HSE12s predicts that Ag3Cu2Al3(11-20) surface (R3m, no. 160) (t_film = 7.1 Å) has a WF of 4.04 eV. DFT-PBEsol predicts that the (100) surface of CaNiAgGe (P4/nmm) (7.9 Å film) has a WF of 3.15 eV. DFT-PBEsol gives NbCo2Ni(0001) surface (R-3m, no. 166) (t_film = 18.5 Å) a WF of 4.98 eV. r2SCAN+SOC gives AuSn5Sb4(100) surface (I4/mmm, no. 139) (t_film = 6.4 Å) a WF of 4.51 eV. r2SCAN+SOC gives the (010) surface of Co3Si (Cmcm) (3.7 Å film) a WF of 4.51 eV. DFT-r2SCAN gives the (010) surface of VWMo2Si8 (Cmm2) (11.7 Å film) a WF of 4.51 eV. DFT-r2SCAN predicts that Y2PtAl(110) surface (P4/mmm, no. 123) (t_film = 5.0 Å) has a WF of 3.46 eV. DFT-HSE06 gives Yb3Co(100) surface (Pnma, no. 62) (t_film = 10.7 Å) a WF of 2.68 eV. DFT-r2SCAN predicts that BaLaAl2Ge2(11-20) surface (P-3m1, no. 164) (t_film = 4.3 Å) has a WF of 3.48 eV. optPBE-vdW predicts that a (0001) surface slab of Y4Ru2Ag (with a thickness of about 8 Å, orientation given in the ordered crystal's own axes) has a WF of 2.85 eV. DFT-PBEsol gives a (110) surface slab of Ti2FeIn (with a thickness of about 8 Å, orientation given in the ordered crystal's own axes) a WF of 4.45 eV. DFT-HSE06 gives CaMg4Pd2(001) surface (P4_2/mnm, no. 136) (t_film = 11.0 Å) a WF of 3.68 eV. HSE12 gives Zr5Ti4Ir4(110) surface (I4/m, no. 87) (t_film = 14.9 Å) a WF of 3.43 eV. DFT (LDA) gives a sheet of NiTe (R3m) (2 layers) a WF of 4.79 eV. DFT (LDA) predicts that the (100) surface of Sc2CuGa2 (P4/mbm) (9.7 Å film) has a WF of 3.23 eV. HISS+SOC predicts that Zr3Au(110) surface (P4/mmm, no. 123) (t_film = 6.8 Å) has a WF of 3.82 eV. DFT-r2SCAN predicts that Mg3La4Y(110) surface (P4/mmm, no. 123) (t_film = 13.6 Å) has a WF of 3.01 eV. DFT-PBEsol gives Mg3RhPt2(10-10) surface (P-3m1, no. 164) (t_film = 3.8 Å) a WF of 3.47 eV. r2SCAN+rVV10 predicts that L12-ordered AgCu3(111) surface (t_film = 8.6 Å) has a WF of 4.79 eV. DFT-HSE06 gives a (100) surface slab of HfPd2Au6 (film thickness ~12 Å, plane indexed on the ordered lattice, Cu replacing the outermost Au atoms) a WF of 4.44 eV. DFT-r2SCAN gives Ag2Cu7(100) surface (C2/m, no. 12) (t_film = 10.4 Å) a WF of 4.44 eV. HISS gives LaPtGe3(100) surface (I4mm, no. 107) (t_film = 4.5 Å) a WF of 4.43 eV. SOGGA gives Pd6AgZn2(001) surface (Fmmm, no. 69) (t_film = 12.0 Å) a WF of 4.96 eV. DFT-PBEsol gives the (110) surface of Ta5WRu4 (P4/mmm) (9.0 Å film) a WF of 4.72 eV. DFT-HSE06 predicts that a (100) film of WB (about 10 Å thick, with V for the outermost W) (remark: doubtful) has a WF of 3.70 eV. DFT-r2SCAN gives a (110) film of Ti3Co2Cu (about 8 Å thick, with Rh for the outermost Co) (remark: doubtful) a WF of 4.26 eV. BEEF-vdW predicts that the (010) surface of Ni2GaP (P21/c) (8.4 Å film) has a WF of 4.96 eV. DFT-HSE06 predicts that a sheet of MnAsS4 has a WF of 5.68 eV. SCAN+rVV10 predicts that ScNbGe(001) surface (P4/nmm, no. 129) (t_film = 22.1 Å) has a WF of 2.72 eV. DFT-PBEsol predicts that NbIr(001) surface (Pmma, no. 51) (t_film = 9.6 Å) has a WF of 4.45 eV. DFT-PBEsol gives the (110) surface of Mg8Pt2Bi3 (Cmmm) (15.3 Å film) a WF of 3.47 eV. r2SCAN+rVV10 predicts that Mg2CuNiGe2(010) surface (Ibam, no. 72) (t_film = 18.5 Å) has a WF of 3.81 eV.